DFT-PBEsol run on AlInN3Sc (space group P3m1, trigonal), (11-20) surface plane, 9.4 Å film finished: electron affinity = 3.84 eV